r2SCAN gives HfRu3Be2Al6 (P6/mmm) a net magnetic moment of 0.00 μB per atom.
r2SCAN predicts that a (001)-oriented Pd$_{2}$IrAsTe$_{2}$ surface (Pnma, no. 62) has a surface energy of 0.40 J/m².
r2SCAN+rVV10 predicts that CsNb$_{4}$Si$_{4}$Sb$_{4}$ (Cmmm, no. 65) has a bulk modulus of 49 GPa.
r2SCANh gives MgHg3Se4 (P-43m) a volume of 28.5 Å³ per atom.
r2SCAN predicts that IrCuGa$_{2}$ (P4/mmm, no. 123) has a formation energy of -0.20 eV per atom.
the study of doping limits (r2SCAN+rVV10, against HSE06's band edges) gives ordered Mg$_{0.2}$Zn$_{0.8}$Te (P3m1, no. 156) a n-type doping limit below the conduction-band bottom of 0.41 eV.
HSE06 gives LaLuTiO$_{5}$ (Pnma, no. 62) a net magnetic moment of 0.00 μB per atom.
r2SCAN gives Zn$_{8}$Ti$_{6}$V$_{6}$N$_{9}$ (P$\bar{3}$, no. 147) a bulk modulus of 149 GPa.
HSE06 gives Hf$_{2}$SnO$_{6}$ (Pbcn, no. 60) a computed band gap of 5.45 eV.
r2SCAN gives Cu$_{3}$ScS$_{3}$ (R$\bar{3}$, no. 148) a volume of 16.2 Å³ per atom.
r2SCAN+U gives Ti$_{5}$IrO$_{12}$ (F222, no. 22) (remark: the magnetic order is undecided) a largest atomic moment of 0.44 μB, a magnetisation of 0.06 T and a lead of parallel spins over the best other order of -0.2 meV per magnetic atom.
r2SCAN gives SrCu2O4 (I41/a) (elements: metals) an energy of the cheapest swap of two unlike atoms of 5.10 eV.
r2SCAN predicts that Rh$_{5}$Ge$_{3}$ (R$\bar{3}$m, no. 166) has a shear modulus of 65 GPa and a Young's modulus of 175 GPa.
r2SCAN gives Re$_{2}$P (Pnma, no. 62) a shear modulus of 198 GPa and a Young's modulus of 491 GPa.
r2SCAN predicts that La$_{2}$AlRhO$_{6}$ (R$\bar{3}$, no. 148) has a net magnetic moment of 0.00 μB per atom.
r2SCAN+rVV10 predicts that AcTe$_{2}$ (P2$_{1}$/c, no. 14) has a density of 7.69 g/cm³, an energy above competing phases of -47 meV/atom and a cohesive energy of 4.63 eV/atom.